{"compound": "clean Si0.5Ge0.5(001)-2×1, strained to the lattice of Si (−2.0%)", "system": "reaction BH3(g) → BH2* + H* (dissociative adsorption; BH2 goes to the Ge atom and H to the Si atom) at the two atoms of one dimer (bare Si and bare Ge), 2.36 nm² cell", "method": "r2SCAN+rVV10", "remark": "this method missed its lab check on barriers; one random arrangement of the alloy; other bonds change too", "activation energy for the back reaction [eV]": 0.19}
{"compound": "low quartz SiO2(10-10) with 7.6 vicinal silanols per square nanometre", "system": "etch step (*O)SiF3 + HF(g) + HF(g) → *OH + HF(g) + SiF4(g) (HF breaking the last Si-O back bond, with a second HF as the proton's relay; once the site has reacted with 2 HF), cell area 1.31 nm²", "method": "HSE06-D3(BJ)//r2SCAN+rVV10 with a ωB97M-V cluster correction", "remark": "r2SCAN+rVV10 missed its lab check on barriers; a higher saddle may lie on the way; the saddle covers only a later part of the step; the saddle covers only part of the step", "activation energy of the reverse reaction starting from the adsorbed products [eV]": 1.25}